compound; space group; method; formation energy referenced to the Pnma phases of TaAsO5 and NbAsO5 [meV/atom]
TaNb3As4O20; Pm; DFT-PBE; -0.033